Ta2Si3C5 (space group P3m1), -1.5% uniaxial strain along [0001] by DFT (r2SCAN) -> average Poisson strain 0.312 %
Sr<sub>2</sub>Ag<sub>2</sub>PAs (space group P-6m2), at 1 GPa by PET-MAD-S 1.6+D3(BJ) (machine-learned potential) (remark: without LO-TO splitting) -> maximum zone-center phonon frequency (no LO-TO splitting) 228 cm⁻¹
In2GaAs2Sb (space group P1) by r²SCAN+D3(BJ) -> mean atomic volume 28.1 A^3/atom
KRbH2F4 (space group I422) by DFT-PBEsol (remark: without LO-TO splitting) -> maximum zone-center phonon frequency (no LO-TO splitting) 1574 cm⁻¹